DFT results

Crystal & Symmetry & lab value & Theory & Result \\
\hline
HgTlF2 & P4/nmm & - & DFT-HSE06 & computed least direct gap 3.48 eV \\
Mg2SiSe4 & Pmn21 & - & HSEsol & computed least direct gap 3.64 eV; density 3.56 g/cm³; energy above competing phases 64 meV/atom \\
LiZnInN2 & P-4m2 & - & DFT-HSE06 & computed least direct gap 1.01 eV \\
sodium gallium hydride & Cmcm & - & DFT-HSE06 & computed least direct gap 3.19 eV \\
TaLu3O4N2 & P1 & - & DFT-HSE06 & computed least direct gap 4.39 eV; density 9.76 g/cm³ \\
VCrCoO7 & P1 & - & r2SCAN+U & computed least direct gap 1.71 eV \\
SrCu2O2 & I41/amd & band gap 3.2 eV (p-type) & DFT-r2SCAN & computed least direct gap 2.12 eV \\
RuLiF4 & P2_1/c & - & DFT-HSE06 & computed least direct gap 2.86 eV \\
ordered In0.5Al0.5P & I-42d & In0.5Al0.5P (alloy, F-43m): smallest direct gap 2.61 eV (film, 6e+17 carriers per cm³, p-type cladding layer in laser structure, photoreflectance) & DFT-HSE06 & computed least direct gap 2.35 eV \\
MgBeF4 & Cmcm & - & DFT-HSE06 & computed least direct gap 9.66 eV \\
NiCrO5As & C2/c & - & r2SCAN+U & computed least direct gap 2.04 eV \\
Al2CaP2 & R-3m & - & DFT-HSE06 & computed least direct gap 2.36 eV \\